LiSnP (P63mc), gap: own, wavelength: 193, period: 100, width: 30, height: 150 | Meep, on r2SCAN+rVV10 | ER of the wire-grid polarizer (WGP) at 193 nm: 14.1 dB | pass-axis transmittance of the wire grid at 193 nm: 31 %
chalcopyrite BeGeP₂ | Boltzmann equation in r2SCAN | relative coherence contribution to the lattice thermal conductivity at 300 K (BTE, r2SCAN): 0.41 % | ratio of largest to smallest principal lattice thermal conductivity at 300 K from the phonon Boltzmann equation at the r²SCAN level: 1.05 | lattice thermal conductivity along the least conductive direction at 300 K (BTE, r2SCAN): 66.47 W/(m·K) | mean fractional phonon linewidth ⟨Γ/ω⟩ at T = 300 K from r²SCAN: 0.2 % | direction-averaged lattice contribution to the thermal conductivity at 300 K from Boltzmann transport theory at the r2SCAN level: 67.61 W/(m·K)
K₂CdO₂ (Pbcn, orthorhombic) | DFT (r2SCAN) | clamped-ion permittivity ε∞ computed with the r2SCAN functional: 3.34
D019 MoIr₃ | r2SCAN, from the Fermi surface | mean plasma energy ħω_p: 5.61 eV
Sr2CaGe2N2 (P21/m) | phonons alone in r2SCAN, at 300 K | mean free path of conduction electrons at 300 K with the r2SCAN meta-GGA: 15.9 nm
NaScHfO₄ (Pmc2₁, orthorhombic) | HSE06, on the structure from r2SCAN, of the electrons alone, at long wavelengths | birefringence at the HSE06 level: 0.132 | index of refraction calculated with HSE06: 1.908
Sc₅Si₂Te (Cmcm, orthorhombic) | r2SCAN+rVV10 | volume per atom: 20.4 Å3/atom
YNiAl₄ (Cmcm, orthorhombic) | DFT (r2SCAN) | resistivity ρ at 300 K: 18.0 μΩ-cm
Ca₃La₂Ge₃O₁₂ (Ia3̄d, cubic) | DFT (r2SCAN) | bulk modulus B: 102 GPa
Sr₂La₂O₅ (Cmcm, orthorhombic) | DFT (PBEsol) | enthalpy of formation: -3.12 eV per atom
Pb₂Mn₂CrO₉ (P1̄, triclinic) | r2SCAN+U (remark: the magnetic order is undecided) | net spin moment: 0.43 μB/atom
CrPd₂Cu (P4/mmm, tetragonal) | DFT (r2SCAN) | principal plasma energy ratio ħω_p,mid/ħω_p,max: 1 | fraction of incident solar radiation absorbed by a flat surface: 35 % | visible light transmittance of a film 10 nm thick: 29 % | −ε1/ε2 at 633 nm: 0.41 | R(633 nm): 60 % | reflectance difference between polarizations at 633 nm: 5 points